r2SCAN+rVV10 predicts that NH substituting for Se in freestanding single-layer InSe (remark: a lower bound, as the guest's own compounds aren't counted; not checked against measurements) has a neutral-defect formation energy (indium-rich, N from gaseous N₂, H from gaseous H₂) of -0.52 eV and a neutral-defect formation energy (selenium-rich, N from gaseous N₂, H from gaseous H₂) of 0.68 eV.
r2SCAN+rVV10 gives Sn-substitutional As in freestanding ML 1T-SnS₂ (remark: not checked against measurements) an E_form of the neutral defect relative to elemental solid As and α-Sn of 2.01 eV.
HSE06 gives S-for-Se substitution in a freestanding monolayer of GaSe (remark: not checked against measurements) a formation energy when neutral (from α-S and solid Se) of -0.10 eV.
r2SCAN+rVV10 predicts that Fe substituting for W in free-standing monolayer 2H-WSe₂ (remark: not checked against measurements) has an E_f (q = 0) relative to bcc Fe and bcc W of 2.67 eV.
r2SCAN+rVV10 gives vanadium on Zr's site in free-standing monolayer 1T-ZrSe2 (remark: depends on the cell's size; not checked against measurements) a formation energy when neutral (from bcc V and hcp Zr) of 2.78 eV.
rev-vdW-DF2 gives a single W adatom on 2% biaxially tensile-strained freestanding monolayer 2H-WS₂ (remark: the same atoms are lower as another defect; not checked against measurements) a formation energy for charge state q = 0, with μ_W from body-centered cubic W of 5.73 eV, a zero-charge formation energy in W-rich growth conditions of 5.73 eV and a zero-charge formation energy in S-rich growth conditions of 8.18 eV.
rev-vdW-DF2 predicts that Hf-substitutional Mn in freestanding ML 1T-HfS₂ (remark: a lower bound, as the guest's own compounds aren't counted; not checked against measurements) has an E_form (neutral, Hf-rich, α-Mn reservoir) of 3.65 eV and an E_form (neutral, S-rich, α-Mn reservoir) of -1.07 eV.
HSE06 predicts that F on S's site in free-standing monolayer 1T-PtS2 (remark: a hybrid suits the metal reservoir poorly; a lower bound, as the guest's own compounds aren't counted; not checked against measurements) has a formation energy of the neutral defect under Pt-rich conditions, with μ_F referenced to F₂ gas of -1.27 eV and a formation energy of the neutral defect under S-rich conditions, with μ_F referenced to F₂ gas of -0.55 eV.
rev-vdW-DF2 predicts that Mo-site vacancy in a freestanding trigonal-prismatic (2H) MoTe₂ monolayer (remark: not checked against measurements) has a formation energy for charge state q = 0, with μ_Mo from body-centered cubic Mo of 3.82 eV, a zero-charge formation energy in Mo-rich growth conditions of 3.82 eV and a zero-charge formation energy in Te-rich growth conditions of 3.29 eV.
rev-vdW-DF2 predicts that Fe_Mo+V_S defect complex in free-standing 2H-MoS₂ single layer (remark: a lower bound, as the guest's own compounds aren't counted; not checked against measurements) has a formation energy in charge state 0, Mo-rich conditions, with Fe in equilibrium with bcc Fe of 3.07 eV and a formation energy in charge state 0, S-rich conditions, with Fe in equilibrium with bcc Fe of 1.73 eV.
HSE06 gives Cl-for-Te substitution in a freestanding monolayer of GaTe (remark: a lower bound, as the guest's own compounds aren't counted; not checked against measurements) a formation energy of the neutral defect under Ga-rich conditions, with μ_Cl referenced to Cl₂ gas of -0.39 eV and a formation energy of the neutral defect under Te-rich conditions, with μ_Cl referenced to Cl₂ gas of 0.54 eV.
r2SCAN+rVV10 gives an adatom of Ti on free-standing monolayer PdSe2 (pentagonal) (remark: not checked against measurements) an E_form of the neutral defect relative to bulk hcp Ti of -0.40 eV.
r2SCAN+rVV10 gives N replacing one S atom in an isolated Janus WSSe monolayer of 2H type (remark: not checked against measurements) a zero-charge formation energy from gaseous N₂ and α-S of 1.75 eV.
HSE06 predicts that substitutional Ag on the B site (Ag_B) in freestanding monolayer h-BN (remark: depends on the cell's size; a lower bound, as the guest's own compounds aren't counted; not checked against measurements) has a ΔE_f, neutral charge state, B-rich, Ag supplied by fcc Ag of 9.60 eV and a ΔE_f, neutral charge state, N-rich, Ag supplied by fcc Ag of 6.93 eV.
HSE06 predicts that Se_Ge in a puckered GeSe single layer without substrate (remark: the same atoms are lower as another defect; not checked against measurements) has a formation energy when neutral (from solid Se and diamond-structure Ge) of 1.18 eV, a zero-charge formation energy in Ge-rich growth conditions of 1.54 eV and a zero-charge formation energy in Se-rich growth conditions of 0.82 eV.
HSE06 predicts that Se-substitutional Ge in freestanding ML 1T-PtSe₂ (remark: a hybrid suits the metal reservoir poorly; a lower bound, as the guest's own compounds aren't counted; not checked against measurements) has a formation energy of the neutral defect under Pt-rich conditions, with μ_Ge referenced to diamond-structure Ge of 0.50 eV and a formation energy of the neutral defect under Se-rich conditions, with μ_Ge referenced to diamond-structure Ge of 1.28 eV.